tetragonal Ag1 Zn1 [P4/mmm, #123], initial space group Cmmm
functional: PBE
remark: doubtful: it includes the strain energy of another functional's geometry
energy relative to the P4/mmm phase: 0.67 meV atom⁻¹

YCrO3 [Pnma], -1% biaxial strain in the (001) plane
functional: MACE-MPA-0 (machine-learned potential)
remark: not the ground state
ΔE vs. the undeformed cell: 2.310 meV atom⁻¹
direction-averaged in-plane stress σ_ip (positive for tension): -3.259 GPa

cubic thallous iodide
functional: r²SCAN+rVV10
volumetric mass density: 7.448 g/cm³
mean NN distance: 3.634 Å
cell length a: 4.196 Å
minimum pair distance r_min around Tl sites: 3.634 Å
lab value: density 7.37 g/cm³ (high-temperature cubic, powder, 293 K, X-ray density, X-ray diffraction), a = 4.2 Å (CsCl type, 298 K)

cubic Ba1 O6 Sn1 Sr1 Zr1 [F-43m, #216]
functional: PBEsol
remark: doubtful
direction-averaged hole mass m_h (harmonic mean): 1.157 m₀